Compound & Case & Method & Remark & Shortest bond length between an Cl atom of the adsorbate and an Pt atom of the surface [angstrom] & Shortest bond length between an B atom of the adsorbate and an O atom of the surface [angstrom] & Largest change in B–Cl bond distance upon adsorption [angstrom] \\
\hline
BCl3 on a (2×2)-O overlayer at fcc hollows on Pt(111), θ_O = 1/4 ML & coverage 0.94 per nm², intact & r2SCAN+rVV10 & partly dissociated, with a bond stretched by over 18%; a bond of the surface opens & 2.35 & 1.33 & 0.335 \\